We ran r2SCAN meta-GGA on GaInCaTe4 (I-4, tetragonal) and found that its hole mass (harmonic mean over directions) is 0.489 m_e.